Simulation summary

r²SCAN predicts that Ga2NAs (P-4m2) (remark: without LO-TO splitting) has a top optical phonon of 470 cm-1. GGA-PBE gives NbCr2CN2 (P3m1) (on the lattice of NbW2CN2) (remark: doubtful) a density of states within about 0.2 eV of the Fermi level of 0.470 states/eV per atom. r²SCAN predicts that SrPd (#63) has an energy of formation of -0.61 eV/atom. GGA-PBE predicts that PdNi3Si4 (#6) (+2.25% equibiaxial strain in (100)) has a longest distance from Si to its first shell of neighbours of 2.786 Å and a strain normal to the (100) plane of -1.747 %.